| crystal | space group | system | method | remark | result |
|---|---|---|---|---|---|
| hydroxylated monoclinic HfO2(-111), with 2.3 terminal OH and 2.3 bridging OH per nm² | - | band of the Si-O stretch of O bonded to Hf and Si (one mode per cell) at the reacting site after the step O-H* + Si2Cl6 → O-Si(SiCl3)Cl2* + HCl (SiCl3 = trichlorosilyl), 1.3 nm² cell | DFT-PBEsol | such values missed their lab check in r2SCAN+rVV10; the product may have lower forms | harmonic frequency 860 1/cm |
| gas-phase dissociative electron attachment e⁻ + PtMe2(PMe3) → PtMe(PMe3)⁻ + CH3 | - | - | B2GP-PLYP-D3(BJ)//ωB97X-D3(BJ) | not checked against measurements | reaction threshold energy from thermochemistry at 0 K 0.60 eV |
| O vacancy near the interface of amorphous Al2O3 on monolayer MoS2 | - | z = 2.6 Å into a-Al2O3 (z = 0 at interface 2), bonding neighbors: 3 Al | TASK | one site in one model; shallow levels aren't counted; a nearby site is lower; a lower state of another sort isn't counted; a lower structure may be missing | equilibrium charge state at E_F = E_VBM of monolayer MoS2 2 e; energetically most favourable defect charge with the Fermi level at the CB edge of a single MoS2 layer 1 e |
| gas-phase ion-pair formation e⁻ + TaCl4(hfac) → TaCl3(hfac)⁺ + Cl⁻ + e⁻ | - | hfac: hexafluoroacetylacetonato | B2GP-PLYP-D3(BJ)//ωB97X-D3(BJ) | not checked against measurements | reaction threshold energy from thermochemistry at 0 K 7.23 eV |
| Si diffusion along the Σ3 (112)[1-10] symmetric tilt grain boundary in bcc W | - | - | RPBE | the same calculation in r2SCAN missed its lab check | migration energy of the Si–vacancy pair on W sites along [1-10] 1.96 eV; migration energy of the Si–vacancy pair on W sites along [11-1] 1.88 eV |
| amorphous Ga-Zn mixed oxide with a molar Ga-to-Zn ratio of 1:1 | - | O atom (bonded to 3 Ga and 1 Zn; to 2 Ga and 1 Zn without the defect; 2.85 Å from the defect) at an O vacancy (charge 0; the missing O was bonded to 2 Ga and 1 Zn; nearest metals Ga at 1.5 Å, Ga at 1.6 Å, Zn at 2.3 Å, Zn at 3.3 Å and Ga at 3.6 Å) | LAK on r2SCAN geometries | such values missed their lab check; a learned potential made the glass | nuclear quadrupole coupling constant C_Q of ¹⁷O -3.44 MHz |
| amorphous In-Zn mixed oxide with a molar In-to-Zn ratio of 1:2 | - | Zn atom (bonded to 4 O at 1.92 to 1.97 Å), defect-free, melt-quenched sample 5 | HSE06 on r2SCAN geometries | such values missed their lab check; a learned potential made the glass | ⁶⁷Zn quadrupole coupling C_Q (eQV_zz/h) -14.2 MHz |
| amorphous In-Ga-Zn oxide (In:Ga:Zn = 1:1:4) | - | O atom (bonded to 1 Ga and 2 Zn; 2.55 Å from the defect) at interstitial H (charge -1; as H on metal; nearest metals Zn at 1.8 Å, Ga at 1.8 Å, Zn at 2.2 Å, Zn at 2.5 Å and Zn at 2.7 Å) | LAK on r2SCAN geometries | such values missed their lab check; a learned potential made the glass; usually not the lowest form at this charge | nuclear quadrupole coupling constant C_Q of ¹⁷O -3.30 MHz |
| hydroxylated α-Al2O3(0001) (15.3 bridging OH/nm²) | - | band of the O-H stretch of weakly hydrogen-bonded OH bonded to two Al (one mode per cell) at the reacting site after the step O-SiMe3* + TiCl4 → O-TiCl3* + SiMe3Cl (earlier: SiMe3(NMe2) binds at O-H and loses NMe2 as HNMe2), slab model with a cell area of 1.4 nm² | rev-vdW-DF2 | not checked against measurements; the product may have lower forms | integrated IR absorption intensity per cell, polarised along the surface normal 51 km/mol |
| zinc-blende GaAs | F-43m | O on As's site next to Se on As's site, charge +1, spin 1/2, about Cs symmetry, nucleus: As with 4 Ga at 2.45 to 2.47 Å, 10.24 Å from the atom with the most spin | DFT-HSE06 | this charge is never the stable one; rough, as it's sensitive to the k-mesh | ⁷⁵As nuclear quadrupole coupling constant -9.12 MHz; asymmetry of the EFG tensor 0.25 |
| hexagonal V2AlC | P63/mmc | chlorine in an interstitial position, most favorable position, Cl surrounded by 3 Al and 2 V atoms, supplied by HCl decomposition with H2 evolution | RPBE on rescaled r2SCAN geometries | not checked against measurements | E_sol (no ZPE) 4.34 eV; energy of solution corrected for zero-point vibrations using r2SCAN frequencies 4.35 eV |
| amorphous In-Ga oxide (In:Ga = 2:1) | - | O atom (neighbours Ga at 1.98 Å (which has 5 O), In at 2.08 Å (5 O), In at 2.16 Å (6 O)), defect-free, quenched sample 4, 1 eV broadening, energy scale calibrated to ZnO's measured peak | r2SCAN with a full core hole | not checked against measurements; a learned potential made the glass | O K-edge σ_abs at peak 1 of 2 1.01 Mb; absolute height of the 2nd of 2 peaks in the oxygen K-edge absorption spectrum 0.90 Mb |
| reaction Rh(MeCp)(chd)(g) + 15/2 H2(g) → Rh(s) + C6H6(g) + 6 CH4(g) | - | chd: 1,3-cyclohexadiene | ωB97M-V with measured sublimation enthalpies | this method missed its lab check | reaction enthalpy ΔH at T = 298 K -6.63 eV |
| β-Ga2O3 | C2/m | Rh on Ga's site, charge +1, spin 1/2, on the Ga site with 6 O at a mean 2.00 Å, about Cs symmetry, nucleus: O with 2 Ga at 1.88 Å and 1 Rh at 1.93 Å, 1.93 Å from the atom with the most spin | DFT-HSE06 | - | ¹⁷O HFC principal value A_ii (lowest in magnitude) 8.23 MHz; ¹⁷O A-tensor eigenvalue of intermediate magnitude 8.40 MHz; ¹⁷O A-tensor eigenvalue of largest magnitude -71.5 MHz; core correction A_1c to the ¹⁷O Fermi-contact hyperfine coupling 22.1 MHz |
| O_i point defect near the interface of a-ZrO2 on a-SiO2 | - | 0.8 Å inside a-ZrO2 from interface 1, coordinated by 2 O (q = +2) or 3 Zr (q = -2) | DFT-HSE06 | one site in one model; shallow levels aren't counted; the defect moves or rebonds away from this site; its depth differs with its charge | stable charge state q at E_F = E_V (amorphous ZrO2) 2 e; equilibrium charge state at E_F = E_C in a-ZrO2 -2 e |
| hydroxylated hexagonal La2O3(0001), with 10.0 OH per nm² | - | C atom (in C3H9Si; bonded to 3 H and Si; one of 3 alike) of reacted SiMe3Cl (split into C3H9Si (on O) and Cl (on La)), coverage 0.83 per nm² | r2SCAN on r2SCAN+rVV10 geometries | one of several forms of this termination; the surface is metastable, as it has a lower form; other products may be lower; a little less sure, as it converged slowly | Bader charge on core-ionised C, counting the hole's positive charge -1.39 e; adsorbate Bader electron gain in the core-hole state (overstates charge transfer) 0.11 |